Simulation summary

With rev-vdW-DF2, we obtain for the reaction Ir(Me-amd)(CO)* → Ir(CO)* + Me-amd* on Si-terminated IrSi(011) (axes b < a < c) (Me-amd: N,N'-dimethylacetamidinate) (remark: this method puts whole depositions too far uphill) a ΔE_rxn (species adsorbed separately) of -0.07 eV. With PBE0-D3(BJ)/SMD//B3LYP-D4, we obtain for acid hydrolysis of the Si–O bond in the SiO2 cluster model SiF3-OSiF3 by aqueous H3O⁺ (3 added explicit waters, c(etchant) = 1 mol/L, along the associative path) (remark: this method missed its lab check; probably too high, as the hydronium must stay beside the bond) a complexation free energy at 25 °C (reactant complex minus separated reactants) of 41.1 kJ mol⁻¹, a Gibbs free energy at 25 °C of adduct intermediate Int1 referenced to the infinitely separated reactants of 43.1 kJ mol⁻¹, a Gibbs free energy change from the isolated reactants to the second transition state (hydrogen transfer) at 25 °C of 52.5 kJ mol⁻¹, a Gibbs free energy of the second intermediate (adduct) relative to the separated reactants at 25 °C of 46.8 kJ mol⁻¹, a free energy of the third transition state (Si-O bond breaking with hydrogen transfer) with respect to the isolated reactants at 25 °C of 65.6 kJ mol⁻¹ and a ΔG(separated reactants → product complex) at 25 °C of 39.8 kJ mol⁻¹. With DFT (r2SCAN), we obtain for an In atom (bonded to 5 O and 1 H; to 6 O without the defect; 2.03 Å from the defect) at an O vacancy holding one H (charge +1; as H on metal; the missing O was bonded to 3 In; nearest metals In at 2.0 Å, In at 2.2 Å, In at 2.3 Å, Ga at 3.2 Å and Zn at 3.6 Å) in amorphous InGaZnO4 of low density (4.75 g/cm³) (remark: such values missed their lab check, which had only other elements; a learned potential made the glass) an indium-115 quadrupolar coupling C_Q of 207 MHz and an electric field gradient asymmetry parameter of 0.85. With HSE06-D3(BJ)//r2SCAN+rVV10, we obtain for the reaction O-H* + Hf(MeCp)2Me(OMe) → O-Hf(MeCp)2(OMe)* + CH4 (Hf(MeCp)2Me(OMe) = methoxo(methyl)bis(methylcyclopentadienyl)hafnium) on a-HfO2 (6.7 OH/nm²) (1.19 nm² periodic slab model) (remark: not checked against measurements; one patch of a glass that a learned potential made) a ΔE, separated reactants → adsorbed products of -2.94 eV, a reaction energy between isolated reactants and isolated products of -2.57 eV and an energy cost of desorbing the volatile by-product of 0.36 eV. Calculations on an O vacancy with 2 N in place of 2 O beside it near the interface of amorphous Al2O3 on amorphous InGaZnO4 (0.6 Å into the amorphous Al2O3 from interface 1) with TASK (remark: one site in one model; a nearby site is lower; a lower state of another sort isn't counted; the defect moves or rebonds away from this site; includes a wider rearrangement of the stack; the same calculation in HSE06 missed its lab check) yield an E(+4/+1) − EV, with EV of amorphous InGaZnO4 of 0.90 eV and an E(+4/0) − EV, with EV of amorphous InGaZnO4 of 0.83 eV. Calculations on the oxygen–hydrogen complex (O_Se–H_i) in 2H-tungsten diselenide (polytype 2H, measured unit-cell dimensions, charge q = -1) with DFT (r2SCAN) yield a mean Bader charge on 3 W atoms at 2.6 Å from the defect centre of 1.14 e, a mean Bader charge on 6 Se atoms at 3.2 Å from the defect centre of -0.58 e, a mean Bader charge on 3 Se atoms at 3.5 Å from the defect centre of -0.57 e, a net atomic charge from Bader analysis for one Se atom 3.8 Å from the center of the defect of -0.53 e, a net atomic charge from Bader analysis for one W atom 4.2 Å from the center of the defect of 1.10 e and a net atomic charge from Bader analysis for one W atom 5.4 Å from the center of the defect of 1.09 e. Calculations on the reaction HCO* → CH* + O* on Si-terminated TaSi2(10-12) with RPBE//rev-vdW-DF2 (remark: not checked against measurements; the surface itself rearranges) yield a ΔE_rxn (species adsorbed separately) of -1.83 eV. Calculations on Hf(NMe2)4 adsorbed on bare β-Si3N4(0001) (molecular adsorbate, areal density 0.67 nm⁻²) with CCSD(T)-corrected RPA+rSE//r2SCAN+rVV10 (remark: not checked against measurements; partly dissociated, with a bond stretched by over 18%; the surface is metastable, as it has a lower form) yield an adsorption energy (negative if bound) of -8.90 eV.